MACE-MPA-0 (machine-learned potential) run on WN (P63mc) finished: relative energy E_rel vs. the NiAs-type polymorph = 56.16 meV atom⁻¹
MACE-MPA-0 (machine-learned potential) run on rock-salt zirconium nitride finished: relative energy E_rel vs. the NiAs-type polymorph = -330.9 meV atom⁻¹
DFT-r2SCAN run on zinc-blende gallium arsenide (remark: doubtful: it includes the strain energy of another functional's geometry) finished: relative energy E_rel vs. the NiAs-type polymorph = -439.1 meV atom⁻¹
DFT-PBE run on ScTe (F-43m) (remark: doubtful: it includes the strain energy of another functional's geometry) finished: relative energy E_rel vs. the NiAs-type polymorph = 394.9 meV atom⁻¹
PET-OMat-S (machine-learned potential) run on molybdenum mononitride (I4/mmm) (remark: doubtful: it includes the strain energy of another functional's geometry) finished: relative energy E_rel vs. the NiAs-type polymorph = 224.2 meV atom⁻¹